First-principles data

Within ωB97M-V//r²SCAN+rVV10, the reaction Cl* + H* → HCl(g) (recombinative desorption) at a threefold atom at the trench's edge and the dimer atom that it bears (Ga-Cl and As-H) on otherwise bare β2(2×4)-reconstructed GaAs(001) surface (slab model with a 2.55 nm² lateral cell) (remark: r2SCAN+rVV10 missed its lab check on barriers) is found to have an activation barrier of 1.56 eV, a reverse barrier (from the adsorbed products) of 0.42 eV and an overall barrier (largest rise from any state to a later one, desorption included) of 1.56 eV.

The reaction O-InMe2* + H2O → O-InMe(OH)* + CH4 (co-reactant's ligand exchange; following O-H* + InMe3 → O-InMe2* + CH4; the grafted In is bonded to one O and one OH of the surface) on low-cristobalite SiO2(101) with 4.9 single silanol groups per square nanometre (slab model with a 1.63 nm² lateral cell) was studied in rev-vdW-DF2//r²SCAN+rVV10 (remark: r2SCAN+rVV10 missed its lab check on barriers), where its activation barrier (from the adsorbed state) equals 1.15 eV, its transition-state energy (relative to the separated reactants) equals 0.45 eV and its reverse barrier (from the adsorbed products) equals 1.49 eV.

The ligand transfer F* + AlCl(CH3)2 → Cl* + AlF(CH3)2, which hands Cl to a top Al atom (originally bonded to 3 O and 3 F) on fluorinated α-Al2O3(0001), with 15.3 F per nm² (1.37 nm² cell) was studied in ωB97M-V//r²SCAN+rVV10 (remark: r2SCAN+rVV10 missed its lab check on barriers; a surface atom is also pulled from its site), where its activation barrier (from the adsorbed state) equals 1.37 eV, its transition-state energy (relative to the separated reactants) equals 0.94 eV and its reverse barrier (from the adsorbed products) equals 0.32 eV.

The reaction Si-H* + BuSH → Si-SBu* + H2 (BuSH = butanethiol) on (0001) face of beta-Si3N4 carrying 6.0 silicon-hydrogen bonds and 6.0 NH groups per square nanometre (1.50 nm² of surface per supercell) was studied in r²SCAN+rVV10 (remark: this method missed its lab check on barriers), where its activation barrier (from the adsorbed state) equals 2.02 eV and its transition-state energy (relative to the separated reactants) equals 1.46 eV.

Within r²SCAN+rVV10, the reaction HfCl4 → HfCl3* + Cl* (dissociative adsorption) on clean Ir(111) (slab model with a 1.02 nm² lateral cell) (remark: this method missed its lab check on barriers; the saddle may be that of another motion) is found to have an activation barrier (from the adsorbed state) of 0.49 eV, a transition-state energy (relative to the separated reactants) of -1.80 eV, a reverse barrier of 0.15 eV and an overall barrier (largest rise from any state to a later one) of 0.49 eV.

The reaction Si-H* + RuCp2 → Si-Ru(C5H5)* + CpH (RuCp2 = bis(cyclopentadienyl)ruthenium) on Si(100)-(2×1):H with one H per dimer atom (1.18 nm² of surface per supercell) was studied in HSE06-D3(BJ)//r²SCAN+rVV10 (remark: r2SCAN+rVV10 missed its lab check on barriers), where its activation barrier (from the adsorbed state) equals 1.84 eV and its transition-state energy (relative to the separated reactants) equals 1.16 eV.

Within ωB97M-V//r²SCAN+rVV10, the reaction SiMe3(NEt2) → SiMe3* + NEt2* (SiMe3(NEt2) = (diethylamino)trimethylsilane) on a-HfO2 (6.7 OH/nm²) (1.19 nm² of surface per supercell) (remark: r2SCAN+rVV10 missed its lab check on barriers; one patch of a glass that a learned potential made) is found to have an activation barrier (from the adsorbed state) of 1.52 eV and a transition-state energy (relative to the separated reactants) of 0.37 eV.

Within r²SCAN+rVV10, the etch step (*Ge)(*GeH)(*Si)Si(OH) + HF(g) → (*Ge)(*Si)SiF(OH) + *GeH2 (HF breaking the Si-Ge dimer bond) on (OH + H)/Si0.5Ge0.5(100) (one Si–OH and one Ge–H per dimer, alternate sides of the row) (reacting Si initially bonded to O (1.66 Å), Si (2.36 Å), Ge (2.40 Å) and Ge (2.46 Å), breaking the 2.46 Å bond, cell area 1.22 nm²) (remark: this method missed its lab check on barriers; one random arrangement of the alloy) is found to have an activation barrier (from the adsorbed state) of 1.60 eV, a transition-state energy (relative to the separated reactants) of 0.94 eV and a reverse barrier of 2.45 eV.

The etch step *WO2 + *O → WO3(g) (the W is an adatom, and takes O from the terrace) on W(110) with 0.9×10¹⁴ O/cm² on its terrace (periodic surface cell, 1.13 nm² in area) was studied in r²SCAN+rVV10 (remark: not checked against measurements; a higher saddle may lie on the way), where its activation barrier equals 1.16 eV, its reverse barrier (from the adsorbed products) equals 0.26 eV and its overall barrier (largest rise from any state to a later one, desorption included) equals 7.45 eV.

The reaction SiMe3(NHSiMe3) → hmds* + H* (by N-H scission; SiMe3(NHSiMe3) = hexamethyldisilazane) on clean Ru(0001) (1.01 nm² of surface per supercell) was studied in RPBE//r²SCAN+rVV10 (remark: r2SCAN+rVV10 missed its lab check on barriers), where its activation barrier (from the adsorbed state) equals 1.97 eV and its transition-state energy (relative to the separated reactants) equals 2.79 eV.

Within r²SCAN+rVV10, the reaction Si-H* + BuSH → Si-SBu* + H2 (BuSH = butanethiol) on 4H-SiC(0001), with one H on each top Si atom (0.98 nm² cell) (remark: this method missed its lab check on barriers; on the hexagonally stacked one of this polytype's two terraces) is found to have an activation barrier (from the adsorbed state) of 2.18 eV and a transition-state energy (relative to the separated reactants) of 1.81 eV.